Compound; Symmetry; System; Functional; Remark; Result
PNO; P32; -; r2SCAN+D4; -; volume 11 Å3/atom
AlBiO3; C2/m; -; DFT-LDA; -; formation enthalpy -2.2 eV per atom
LaYAuZn; F-43m; -; PET-OMat-S (machine-learned potential); -; lowest zone-center optical phonon frequency (negative if imaginary) 56.37 cm⁻¹
Sc2GaN3; P-3m1; -; PBEsol0; -; calculated bandgap energy 2.6 eV
Ti3CuB4; Pmmm; -; PET-OMAD-S (machine-learned potential); -; lowest zone-center optical phonon frequency (negative if imaginary) 172.7 cm⁻¹
CeSnO4; P4/mmm; -1.5% biaxial strain parallel to (001); r2SCAN+D3(BJ)-ATM; -; calculated bandgap energy 1.4 eV
VWCr2; Fm-3m; -; r2SCAN meta-GGA; -; "density of electronic states g(E) within roughly 0.2 eV on either side of the Fermi level 0.544 states/eV per atom; ⟨v_F⟩ 5.171 10⁵ m/s; G_VRH 115.0 GPa; Young's modulus (Voigt–Reuss–Hill average) 302.5 GPa; c11 499.8 GPa; c12 158.8 GPa"
HfNbMo2; Fm-3m; -; HSE06 hybrid DFT; -; calculated bandgap energy 0.0 eV
Sr2GeSe4; Ama2; -0.75% biaxial strain in the (001) plane; DFT (PBEsol); -; "lowest zone-center optical phonon frequency (negative if imaginary) 37.77 cm⁻¹; direction-averaged optical dielectric constant 6.556; static refractive index n(0) averaged over directions 2.560"
Mg2PdAg; Fm-3m; -; r2SCAN meta-GGA; -; volume 17 Å3/atom
Ti3NbSi2; Cmmm; -; AM05; doubtful: it includes the strain energy of another functional's geometry; formation enthalpy -0.6 eV per atom
TaNbAgNi; P4mm; -; r2SCAN meta-GGA; -; volume 16 Å3/atom